Simulation summary

Task: estimate the DFT-PBE result for a (001) film of Cr (approximately 10 Å thick, with Co on the outermost Cr sites).
Answer: net magnetic moment 0.4 μB per atom